DFT results

Within LAK on r2SCAN geometries, an O atom (bonded to 4 In; 2.78 Å from the defect) at an O vacancy holding one H (charge +1; as H on metal; the missing O was bonded to 4 In; nearest metals In at 2.0 Å, In at 2.4 Å, In at 2.5 Å, In at 2.7 Å and Zn at 3.1 Å) in amorphous In-Zn oxide (In:Zn = 5:1) (remark: such values missed their lab check; a learned potential made the glass) is found to have a quadrupole coupling C_Q of ¹⁷O of 2.43 MHz.

An O atom (bonded to 1 In, 1 Ga and 2 Zn; 2.75 Å from the defect) at interstitial H (charge -1; as H on metal; nearest metals Zn at 1.7 Å, Zn at 1.8 Å, Ga at 3.1 Å, Zn at 3.1 Å and Ga at 3.2 Å) in amorphous In-Ga-Zn-O (In:Ga:Zn = 3:2:1) was studied in r2SCAN meta-GGA (remark: such values missed their lab check; a learned potential made the glass; usually not the lowest form at this charge), where its quadrupole coupling C_Q of ¹⁷O equals -3.11 MHz and its field-gradient asymmetry η equals 0.33.

Within HSE06 on r2SCAN geometries, an O atom (bonded to 3 In and 1 Ga; 3.94 Å from the defect) at an O vacancy (charge +2; the missing O was bonded to 2 In and 1 Ga; nearest metals Ga at 2.1 Å, In at 2.2 Å, In at 2.4 Å, Ga at 2.9 Å and Ga at 3.4 Å) in amorphous In-Ga oxide (In:Ga = 1:2) (remark: such values missed their lab check; a learned potential made the glass; the sign means little, as η is near 1) is found to have a quadrupole coupling C_Q of ¹⁷O of 1.61 MHz.

An O atom (bonded to 2 In and 1 Zn; 2.79 Å from the defect) at an O vacancy holding one H (charge -1; as H on metal; the missing O was bonded to 3 In; nearest metals In at 1.7 Å, In at 1.8 Å, In at 2.2 Å, Zn at 3.1 Å and In at 3.2 Å) in amorphous form of InGaZnO₄ was studied in LAK on r2SCAN geometries (remark: such values missed their lab check; a learned potential made the glass; it may ionize in a larger cell; metals trap two of the electrons, and in HSE06 such forms are almost never as stable as charge +1), where its quadrupole coupling C_Q of ¹⁷O equals 3.82 MHz.

An O atom (bonded to 1 Ga and 2 Zn; 3.88 Å from the defect) at interstitial H (charge +1; as a hydroxyl; nearest metals Zn at 2.4 Å, Zn at 2.4 Å, Zn at 2.5 Å, Zn at 2.5 Å and Zn at 2.7 Å) in amorphous gallium zinc oxide with an atomic Ga:Zn ratio of 1:5 was studied in r2SCAN meta-GGA (remark: such values missed their lab check; a learned potential made the glass), where its quadrupole coupling C_Q of ¹⁷O equals 5.78 MHz and its field-gradient asymmetry η equals 0.25.

Within LAK on r2SCAN geometries, an O atom (bonded to 3 In and 1 Zn; 3.03 Å from the defect) at an O vacancy holding one H (charge -1; as H on metal; the missing O was bonded to 1 In and 2 Zn; nearest metals Zn at 1.7 Å, In at 1.9 Å, Zn at 2.0 Å, Zn at 3.1 Å and Zn at 3.4 Å) in amorphous indium zinc oxide with an atomic In:Zn ratio of 1:1 (remark: such values missed their lab check; a learned potential made the glass; it may ionize in a larger cell; metals trap two of the electrons, and in HSE06 such forms are almost never as stable as charge +1) is found to have a quadrupole coupling C_Q of ¹⁷O of -2.29 MHz.

An O atom (bonded to 1 Ga and 2 Zn at 1.80 to 1.97 Å) in amorphous In-Ga-Zn-O (In:Ga:Zn = 1:3:2) (defect-free, quenched sample 8) was studied in HSE06 on r2SCAN geometries (remark: such values missed their lab check; a learned potential made the glass), where its quadrupole coupling C_Q of ¹⁷O equals 5.10 MHz.

An O atom (bonded to 3 Ga; 2.85 Å from the defect) at interstitial H (charge +1; as a hydroxyl; nearest metals Ga at 2.3 Å, Ga at 2.5 Å, Ga at 2.6 Å, Ga at 3.0 Å and Ga at 3.2 Å) in amorphous indium gallium oxide with an atomic In:Ga ratio of 1:5 was studied in HSE06 on r2SCAN geometries (remark: such values missed their lab check; a learned potential made the glass), where its quadrupole coupling C_Q of ¹⁷O equals 5.69 MHz.

An O atom (bonded to 1 In, 1 Ga and 2 Zn; 3.28 Å from the defect) at an O vacancy holding two H (charge 0; as two H on metals; the missing O was bonded to 2 In and 2 Zn; nearest metals In at 2.1 Å, Zn at 2.3 Å, In at 2.4 Å, Zn at 2.6 Å and Zn at 3.7 Å) in amorphous In-Ga-Zn oxide (In:Ga:Zn = 5:1:3) was studied in r2SCAN meta-GGA (remark: such values missed their lab check; a learned potential made the glass), where its quadrupole coupling C_Q of ¹⁷O equals -3.38 MHz and its field-gradient asymmetry η equals 0.51.

An O atom (bonded to 2 Ga and 2 Zn; 3.89 Å from the defect) at interstitial H (charge -1; as a hydroxyl; nearest metals Zn at 2.4 Å, Zn at 2.5 Å, Ga at 2.6 Å, Ga at 2.7 Å and Zn at 2.7 Å) in amorphous gallium zinc oxide with an atomic Ga:Zn ratio of 1:1 was studied in LAK on r2SCAN geometries (remark: such values missed their lab check; a learned potential made the glass; metals trap two of the electrons; includes a lasting rearrangement of the glass), where its quadrupole coupling C_Q of ¹⁷O equals 2.31 MHz.

An O atom (bonded to 3 In and 1 Ga; 2.60 Å from the defect) at an O vacancy holding two H (charge +2; as one H on metal and a hydroxyl; the missing O was bonded to 2 In and 2 Ga; nearest metals Ga at 1.9 Å, In at 2.2 Å, In at 2.3 Å, Ga at 3.3 Å and Ga at 3.5 Å) in amorphous indium gallium oxide with an atomic In:Ga ratio of 2:1 was studied in r2SCAN meta-GGA (remark: such values missed their lab check; a learned potential made the glass), where its quadrupole coupling C_Q of ¹⁷O equals -2.75 MHz and its field-gradient asymmetry η equals 0.36.

Within r2SCAN meta-GGA, an O atom (bonded to 3 Ga; 2.64 Å from the defect) at an O vacancy (charge +2; the missing O was bonded to 3 Ga; nearest metals Ga at 1.6 Å, Ga at 2.5 Å, Ga at 2.7 Å, Ga at 3.2 Å and Ga at 3.3 Å) in amorphous Ga2O3 (remark: such values missed their lab check; a learned potential made the glass) is found to have a quadrupole coupling C_Q of ¹⁷O of 6.63 MHz and a field-gradient asymmetry η of 0.08.